DFT results

[r2SCAN+rVV10] Ru(0001) (clean surface), reaction Ru(tmm)(CO)3 → C7H5O3Ru* + H* (by C-H scission; Ru(tmm)(CO)3 = tricarbonyl(trimethylenemethane)ruthenium) at a full inhibitor layer of bis(dimethylamino)dimethylsilane (bound by SiMe2(NMe2)2 → SiC6H17N2* + ½ H2; 1.9 per nm²), 1.57 nm² surface unit cell (remark: not checked against measurements; the inhibitors move aside, over an unknown barrier): ΔE, separated reactants → adsorbed products = -0.39 eV
[dielectric-dependent range-separated hybrid r2SCAN] S-substitutional Au in freestanding ML 1T-SnS2: equilibrium charge state at midgap = 1 e, maximum stable charge state = 1 e, most negative stable charge state = -1 e
[r2SCAN] Mo (Im-3m), cleavage through a sheet of interstitial H in the (100) plane, 20.14 H per nm² or 2 per primitive cell of the plane, neutral cell, cut between atomic planes 1.58 Å apart (remark: r2SCAN probably overstates the clean faces' magnetism): unrelaxed cleavage energy at full separation = 4.032 J/m^2
[r2SCAN] interstitial O in a stack of monoclinic ZrO2(010) between TiN(001) electrodes, 9.2 Å from the electrode's outer plane at interface 2, in the monoclinic ZrO2, 9.2×10¹³ per cm² (remark: one site in one model; the defect moves or rebonds away from this site; includes a wider rearrangement of the stack; a lone defect's would differ; only one void was searched; not checked against measurements): defect formation energy for electrons exchanged with the electrode Fermi level, with respect to O2 molecules = -4.10 eV
[r2SCAN] hexagonal lanthanum sesquioxide (P-3m1, No. 164), Sc-on-La substitution (remark: this charge state isn't settled; may be far off, from a poor partition): scandium Bader net charge at a total defect charge of -2 = 2.00 e
[r2SCAN molecular dynamics] bare buckled-dimer Si(100)-p(2×2) + F (8.5 nm⁻²), recoil ejection of SiF2 from the surface, SiF2 with 2 Si-Si bonds to the surface given 5.12 eV of translational energy straight out along the normal, its Si starting 1.49 Å under the highest atom, single run in a 1.18 nm² cell at 0 K (remark: may be off, as the trajectory didn't conserve energy well): maximum displacement magnitude among slab atoms when the SiF2 has just cleared the surface = 0.48 Å
[ωB97M-V/SMD//B3LYP-D4] breaking of the Si-C bond in a cluster model of SiC or SiCO, Si(OH)3-CH2SiH3, through acid hydrolysis with H3O⁺ in water, 1 further explicit water, etchant at 1 mol/L, dissociative path (remark: this method missed its lab check; with so few waters the separated reactants lie too high, so the etchant seems too reactive): electronic energy change on forming the reactant complex from the isolated reactants = -36.2 kJ/mol, electronic energy of the first transition state relative to the separated reactants (H transfer) = 100.4 kJ/mol, electronic energy of the first intermediate relative to the separated reactants (with the bond whole) = 69.2 kJ/mol, electronic energy of the second intermediate relative to the separated reactants (with the bond broken and nothing in its place) = 48.3 kJ/mol, Eel(product complex) − Eel(separated reactants) = -85.6 kJ/mol
[r2SCAN+rVV10] atomic Br adsorbed on fluorinated monoclinic HfO2(-111), with 18.3 F per nm², coverage 0.76 per nm² (remark: the surface is metastable, as it has a lower form; a bond of the surface opens): adsorption-induced deformation energy of the surface = 0.27 eV, ΔE_int of the deformed adsorbate and slab = -0.70 eV, ΔEc,nl on adsorption (nonlocal dispersion term) = -0.19 eV, ΔE_ZPE on adsorption = 0.01 eV
[HSE06] quartz (silicon(IV) oxide) (P3221, No. 154), Ge-on-Si substitution, ground-state configuration in each charge state (remark: not checked against measurements): algebraically smallest eigenvalue of Pij, the elastic dipole tensor, in the 0 charge state (positive if the crystal expands) = -0.4 eV, second-largest principal component of the elastic dipole tensor for charge state 0 (positive if the defect expands the lattice) = 0.0 eV, highest principal component of the elastic dipole tensor, P_max (charge state 0, positive for expansion of the host) = 1.5 eV
[r2SCAN+rVV10//rev-vdW-DF2] Mn2(CO)10 crystal, molecular solid crystallizing in C2/c, primitive cell containing 2 formula units (remark: the same calculation in rev-vdW-DF2 missed its lab check on differences between like compounds; melting and decomposition are ignored): common logarithm of the equilibrium vapor pressure in Pa at -50 °C = -5.4, common logarithm of the equilibrium vapor pressure in Pa at 0 °C = -1.3, common logarithm of the equilibrium vapor pressure in Pa at 25 °C = 0.2, common logarithm of the equilibrium vapor pressure in Pa at 50 °C = 1.4, subl. temp. (VP = 1 mmHg) = 338 K
[LC-ωPBE-D3(BJ)/SMD//B3LYP-D4] the aqueous cleavage of the Al-O bond of Al(OH)2(H2O)-OSi(OH)3 (a cluster model of a silicate of Al) by HF with H3O⁺, 3 further explicit waters, etchant at 1 mol/L, its parts already together, a path on which the metal first binds the new group (remark: this method missed its lab check; the metal has fewer neighbors than in many solids, so may react far more easily than its film; the metal may hold too few waters; ωB97M-V's barriers on metals are below measured ones; forms with a further bridge, which can be much lower, were left out): activation free energy at 25 °C (largest rise from the reactants or any earlier minimum) = 76.0 kJ/mol, per-bond log10 TST rate (rate in s⁻¹) for 1 M preassociated etchant at T = 25 °C = -0.5
[PW6B95-D3(BJ)//ωB97X-D3(BJ)] gas-phase proton-transfer reaction SiF4 + CH3OH → SiF3OCH3 + HF: ΔrH(298 K) = 26.5 kJ/mol
[BEEF-vdW on rev-vdW-DF2 geometries] bare Cu(100), ordered monolayer of the amine C8H19N (R-NH2 → RNH2*, R = octyl), 5.26 molecules per nm², 2 per cell (remark: not checked against measurements): reaction energy per molecule relative to the uncoated surface and gas-phase molecules (negative = favorable) = -0.80 eV, bare-substrate work function = 4.74 eV
[PBEsol] RhAl (Pm-3m): lattice parameter a = 2.973 Å [measured: a = 2.981 Å (B2)]
[r2SCAN] amorphous multicomponent oxide with In, Ga and Zn cations in a mole ratio of 10:1:1, O atom (neighbours In at 2.14 Å (which has 5 O), In at 2.17 Å (5 O), In at 2.22 Å (5 O), In at 2.31 Å (6 O); 2.76 Å from the defect) at an O vacancy holding one H (charge +1; as H on metal; the missing O was bonded to 2 In and 1 Ga; nearest metals Ga at 2.0 Å, In at 2.4 Å, In at 2.7 Å, In at 3.1 Å and In at 3.3 Å) (remark: not checked against measurements; a learned potential made the glass; without the cell's charged background, about 0.2 eV higher per unit of positive charge; with the core hole its sign may differ): initial-state O 1s core-level binding energy shift relative to the O average in the defect-free film = 0.34 eV, initial-state chemical shift of the O 1s XPS binding energy from the same atom's defect-free value = 0.32 eV
[rev-vdW-DF2] NH2 adsorbed on bare Rh(111), coverage 1.01 per nm², intact (remark: the same calculation in r2SCAN+rVV10 missed its lab check): adsorbate binding energy Eb (more negative = stronger binding) = -3.08 eV
[r2SCAN] HfO2/SiO2 on Si(110), Si dangling bond (backed by three Si, a centre of the Pb family) near the interface, 0.8 Å into the Si from interface 1, the upper (110) face of Si against SiO2 (remark: one site in one model; shallow levels aren't counted): thermodynamically stable charge state with the Fermi level at the Si valence band maximum = 0.00 e, equilibrium defect charge for the Fermi level at EC of Si = -1 e
[ωB97M-V//PBE0-D3(BJ)] gaseous Ru(thd)3, thd: 2,2,6,6-tetramethyl-3,5-heptanedionato: ground-state multiplicity = 2
[ωB97M-V/SMD//B3LYP-D4] fourth intermediate in the aqueous cleavage of the Si-N bond of Si(NH2)3-NHSi(NH2)3 (a cluster model of silicon nitride) by acid hydrolysis with H3O⁺, 3 further explicit waters, etchant at 1 mol/L, associative path; at this point: adduct: Wiberg bond index of the Si–N bond to the leaving group = 0.55, central Si atomic charge (IAO) = 1.75 e, leaving-nitrogen IAO charge = -0.97 e, Wiberg index of the Si–O bond just formed = 0.79
[LAK on r2SCAN geometries] amorphous InGaO_x (In/Ga = 2/1), O atom (bonded to 3 In and 1 Ga; 3.59 Å from the defect) at interstitial H (charge +1; as a hydroxyl; nearest metals In at 2.6 Å, In at 2.6 Å, In at 2.9 Å, In at 3.2 Å and Ga at 3.4 Å) (remark: such values missed their lab check; a learned potential made the glass): C_Q (e²qQ/h) of ¹⁷O = -1.86 MHz
[ωB97M-V/SMD//B3LYP-D4] aqueous oxidation of the Ge-Ge bond of Ge(SiH3)2(OH)-GeH3 (a cluster model of SiGe) by HO2⁻, oxidation in a single elementary step, 1 molar etchant, 3 more waters included explicitly (remark: this method missed its lab check; ωB97M-V's barriers for Ge and SiGe are far above those from measured etch rates): activation free energy at 25 °C (largest rise from the reactants or any earlier minimum) = 79.6 kJ/mol, log10(k_Eyring/s⁻¹) per bond at 25 °C with 1 mol/L etchant = -1.2, dilute-limit log k at 25 °C (k = second-order Eyring rate constant per bond in M⁻¹ s⁻¹) = -1.2
[RPBE on r2SCAN geometries] Cu3Pd (Pm-3m, No. 221), antiphase boundary with (111) as its boundary plane, one half-crystal displaced by 1/2[1-10] relative to the other (remark: the same calculation in r2SCAN missed its lab check): fault energy per unit area = 25.3 mJ/m²
[PBE0-D3(BJ)//ωB97X-D3(BJ)] gaseous Ru(Me-amd)(CO), name: carbonyl(N,N'-dimethylacetamidinato)ruthenium: relative electronic energy of the quartet state (doublet = 0) = 0.33 eV
[rev-vdW-DF2] B6C (Cmcm, No. 63) (remark: not checked against measurements): ΔfH at T = 298 K within the harmonic approximation = -0.040 eV/atom